## [InI(H2O)5]2+ (solvent: water), octahedral, singlet
ωB97M-V/SMD//B3LYP-D4 with no outer waters results
WBO(In–I): 0.93
In–O(water) Wiberg bond order: 0.29